Computed values

r²SCAN gives PdAuPb (space group Cmcm) (remark: with spin-orbit coupling) a signed distance to the hull of all other phases (positive above) of 47 meV/atom.